Computed values

An O atom (bonded to 2 In, 1 Ga and 1 Zn; 3.27 Å from the defect) at interstitial H (charge -1; as H on metal; nearest metals Ga at 1.6 Å, Zn at 2.3 Å, Zn at 2.5 Å, In at 3.1 Å and Ga at 3.1 Å) in InGaZnO4 quenched into the amorphous state at 270 K ps⁻¹ was studied in LAK on r2SCAN geometries (remark: such values missed their lab check; a learned potential made the glass; usually not the lowest form at this charge; the sign means little, as η is near 1), where its NQCC C_Q for ¹⁷O equals 2.31 MHz.